With HSE06, we obtain for a Gd dopant on a Mo site in MoP2 (Cmc21, No. 36) (sublattice concentration 1/12) an average DOS within approximately ±0.4 eV of the Fermi level of 0.156 states/eV per atom, a spin polarization near the Fermi level of -5.41 %, a cell spin magnetic moment of 7.601 μB and a largest local magnetic moment (spin contribution) of 7.057 μB.
Calculations on Sc substituting for Yb in YbNiAl (P31m) (1 in 9) with LDA (remark: doubtful: it relaxed to a cell whose proportions differ from the given one's by over 8%) yield an average DOS within approximately ±0.4 eV of the Fermi level of 2.644 states/eV per atom.
Calculations on a neutral Mg-on-Cu antisite (next to 4 Cu, 4 Mg and 4 Pd) in Mg2Pd3Cu3 (Pmmm) (32-atom cell) with r2SCAN yield an average DOS within approximately ±0.4 eV of the Fermi level of 0.225 states/eV per atom.
Calculations on MgZrGa2 (P4/mmm, No. 123) with MS0 yield an average DOS within approximately ±0.4 eV of the Fermi level of 0.324 states/eV per atom.
Calculations on MnFeB2 (I41md, No. 109) with PBEsol yield an average DOS within approximately ±0.4 eV of the Fermi level of 0.596 states/eV per atom, a spin polarization near the Fermi level of -13.98 %, a largest local magnetic moment (spin contribution) of 1.806 μB and a ΔH_mix relative to MnB (I41/amd) and FeB (I41/amd) of -6.094 meV/atom.
With HSE12s, we obtain for Hf2Zr4CN5 (Pmmm, No. 47) an average DOS within approximately ±0.4 eV of the Fermi level of 0.273 states/eV per atom.
Calculations on a Co dopant on a Ru site in MgRuFeP2 (I-4m2, No. 119) (sublattice concentration 1/5) with HSE06 yield an average DOS within approximately ±0.4 eV of the Fermi level of 0.325 states/eV per atom.
With HSE06, we obtain for SrTa2Nb2O6 (P4/mmm, No. 123) an average DOS within approximately ±0.4 eV of the Fermi level of 0.140 states/eV per atom.
Calculations on a neutral Sc interstitial in Sc4Sn3 (I-43d) (28-atom cell) with PBEsol yield an average DOS within approximately ±0.4 eV of the Fermi level of 0.767 states/eV per atom.
With r²SCAN+rVV10, we obtain for a neutral Ba vacancy (site 1 of 2) in Ba3Fe2InO9 (P-3m1) (30-atom cell) an average DOS within approximately ±0.4 eV of the Fermi level of 0.239 states/eV per atom, a spin polarization near the Fermi level of -18.09 %, a cell spin magnetic moment of 14.57 μB and a largest local magnetic moment (spin contribution) of 2.977 μB.
With r2SCAN, we obtain for a neutral Nb vacancy in ZrNbSb (Pnma) (24-atom cell) an average DOS within approximately ±0.4 eV of the Fermi level of 0.472 states/eV per atom.
Calculations on Y2Cu2GeSn (P3m1, No. 156) with AM05 (remark: doubtful) yield an average DOS within approximately ±0.4 eV of the Fermi level of 0.221 states/eV per atom.
Calculations on a Hf dopant on a Ti site (site 4 of 4) in Ti4Ru2NiAl9 (P4mm, No. 99) (sublattice concentration 1/8) with r2SCAN yield an average DOS within approximately ±0.4 eV of the Fermi level of 0.618 states/eV per atom.
With mTASK, we obtain for Ba4Mg4PbGe3 (I4mm, No. 107) an average DOS within approximately ±0.4 eV of the Fermi level of 0.039 states/eV per atom.
With LDA, we obtain for Fe substituting for Ti in TiCu2Al (Fm-3m) (1 in 8) an average DOS within approximately ±0.4 eV of the Fermi level of 0.493 states/eV per atom, a spin polarization near the Fermi level of -7.15 %, a cell spin magnetic moment of 4.136 μB and a largest local magnetic moment (spin contribution) of 2.806 μB.
With r²SCAN+SOC, we obtain for Mo substituting for Zr in Mg3ZrCu4 (R-3m) (1 in 4) an average DOS within approximately ±0.4 eV of the Fermi level of 0.417 states/eV per atom.
Calculations on La16SiSb11Bi4 (I-42m, No. 121) with r²SCAN+rVV10 yield an average DOS within approximately ±0.4 eV of the Fermi level of 0.319 states/eV per atom.
Calculations on an In dopant on a Sn site in IrSn2 (Fm-3m, No. 225) (sublattice concentration 1/16) with HSE06 yield an average DOS within approximately ±0.4 eV of the Fermi level of 0.356 states/eV per atom.
Calculations on a Nb dopant on a Ti site in TiPtNiZn (I-4m2, No. 119) (sublattice concentration 1/8) with PBEsol yield an average DOS within approximately ±0.4 eV of the Fermi level of 0.702 states/eV per atom.
With rVV10, we obtain for PdPtIn2 (P4/mmm) an average DOS within approximately ±0.4 eV of the Fermi level of 0.401 states/eV per atom and a ΔH_mix relative to PdIn (Pm-3m) and PtIn (Pm-3m) of -6.539 meV/atom.
Calculations on a neutral vacancy on the Ru sublattice in LaYRu4 (F-43m, No. 216) (24 atoms/cell) with r²SCAN+SOC yield an average DOS within approximately ±0.4 eV of the Fermi level of 1.142 states/eV per atom.
Calculations on an Ag dopant on a Mo site in MoAl5 (R-3c, No. 167) (with 25% silver) with r²SCAN+D3(BJ) yield an average DOS within approximately ±0.4 eV of the Fermi level of 0.359 states/eV per atom.
Calculations on Sr3Ta2TiO9 (P-3m1) with PBEsol yield an average DOS within approximately ±0.4 eV of the Fermi level of 0.221 states/eV per atom.
Calculations on a neutral vacancy on the Ba sublattice (next to 5 Ag and 2 Ga) in Ba4Ag3Ga (Pmm2, No. 25) (32 atoms/cell) with PBEsol yield an average DOS within approximately ±0.4 eV of the Fermi level of 0.797 states/eV per atom.